Simulation summary

| formula | space group | case | method | M_tot per cell [Bohr magnetons] | largest on-site spin moment [Bohr magnetons] |
|---|---|---|---|---|---|
| CdHgC4N4S4 | I-4 | P substituting for S, 12.5% P | DFT (r2SCAN) | 1 | 0.229 |